Task: estimate the B3LYP-D4/C-PCM with no outer waters result for [Hg(C2H7NO)2]²⁺(aq) (roughly seesaw, singlet, ligand bound by 2 alcohol OH and 2 amine N, protonated at coordinated alcohol O ×2; ligand, in any protonation state: ethanolamine).
Answer: bond length from Hg to the ligand's amine N 2.117 Å, shortest bond length from Hg to the ligand's alcohol OH 2.650 Å and longest bond length from Hg to the ligand's alcohol OH 2.675 Å